DFT results

With DFT-LDA, we obtain for PdCoMn2 (P4/mmm, No. 123) (uniaxial [001] strain of -1%) a total magnetic moment per atom of 2.22 μ_B/atom.